Calculated properties

r²SCAN predicts that the 193Ir Mössbauer spectrum of IrZn2Al [I4/mmm] has a QS(Ir) of -2.46 mm/s, an electric field gradient (EFG) Vzz at iridium nuclei of -16.0 ×10²¹ V/m² and an EFG asymmetry (Ir) of 0.00.

r²SCAN gives the Mössbauer signal from 197Au nuclei in tetragonal LaAu2As2 [I4/mmm] a QS(Au) of 0.49 mm/s, an electric field gradient (EFG) Vzz at gold nuclei of 4.59 ×10²¹ V/m² and an EFG asymmetry (Au) of 0.00.

r2SCAN+rVV10 gives the Mössbauer signal from 193Ir nuclei in monoclinic NbIr2Te6 [C2/m] a QS(Ir) of 1.45 mm/s, an electric field gradient (EFG) Vzz at iridium nuclei of 9.07 ×10²¹ V/m² and an EFG asymmetry (Ir) of 0.50.

r²SCAN predicts that the Mössbauer signal from 197Au nuclei in hexagonal Ca2LaAu6 [P6/mmm] has a QS(Au) of 3.03 mm/s, an electric field gradient (EFG) Vzz at gold nuclei of 28.6 ×10²¹ V/m² and an EFG asymmetry (Au) of 0.03.